Computed values

VWO5 in Amm2, no. 38 was studied in HSE06, where its net magnetic moment equals 0.14 μB/atom.

Within PET-OMat-S (machine-learned potential), Mg2La3Ga in Cmmm, no. 65 is found to have a bulk modulus of 37 GPa.

LaYW2N6 in Amm2, no. 38 was studied in r²SCAN, where its mean electron effective mass equals 0.80 m_e.

Within PBEsol, NbPtCu4 in F-43m, no. 216 (biaxially strained by +1.6% in the (110) plane) (remark: without LO-TO splitting) is found to have a highest zone-center phonon frequency of 376 cm-1.